When the reaction MoO2F2(g) + 6 HCOOH(g) → Mo(s) + 6 CO2(g) + 3 H2(g) + 2 H2O(g) + 2 HF(g) is calculated with r2SCAN+rVV10//rev-vdW-DF2 (remark: this method missed its lab check, putting depositions too far uphill), the ΔE_el for the reaction is 0.66 eV, the free energy of reaction, ΔG_r, at 200 °C and a partial pressure of 1 bar for each gas is -3.28 eV, the free energy of reaction, ΔG_r, at 300 °C and a partial pressure of 1 bar for each gas is -3.97 eV and the free energy of reaction, ΔG_r, at 400 °C and a partial pressure of 1 bar for each gas is -4.67 eV.
We ran r2SCAN+rVV10//rev-vdW-DF2 on the reaction 1/2 [RhCl3]2(g) + 3/2 HCOOH(g) → Rh(s) + 3/2 CO2(g) + 3 HCl(g) (remark: this method missed its lab check, putting depositions too far uphill) and found that its ΔE_el for the reaction is -1.52 eV, its free energy of reaction, ΔG_r, at 200 °C and a partial pressure of 1 bar for each gas is -3.20 eV, its free energy of reaction, ΔG_r, at 300 °C and a partial pressure of 1 bar for each gas is -3.49 eV and its free energy of reaction, ΔG_r, at 400 °C and a partial pressure of 1 bar for each gas is -3.79 eV.
We ran optB88-vdW//rev-vdW-DF2 on the reaction RuCp2(g) + 20 H2O(g) → Ru(s) + 10 CO2(g) + 25 H2(g) (remark: this method missed its lab check, putting depositions too far uphill) and found that its ΔE_el for the reaction is 6.74 eV, its free energy of reaction, ΔG_r, at 200 °C and a partial pressure of 1 bar for each gas is -4.61 eV, its free energy of reaction, ΔG_r, at 300 °C and a partial pressure of 1 bar for each gas is -6.07 eV and its free energy of reaction, ΔG_r, at 400 °C and a partial pressure of 1 bar for each gas is -7.61 eV.
When the reaction Ir(EtCp)(chd)(g) + 29/2 O2(g) → Ir(s) + 13 CO2(g) + 11/2 H2(g) + 3 H2O(g) (chd: 1,3-cyclohexadiene) is calculated with optB88-vdW//rev-vdW-DF2 (remark: this method missed its lab check, putting depositions too far uphill), the ΔE_el for the reaction is -59.02 eV, the free energy of reaction, ΔG_r, at 200 °C and a partial pressure of 1 bar for each gas is -62.99 eV, the free energy of reaction, ΔG_r, at 300 °C and a partial pressure of 1 bar for each gas is -63.69 eV and the free energy of reaction, ΔG_r, at 400 °C and a partial pressure of 1 bar for each gas is -64.41 eV.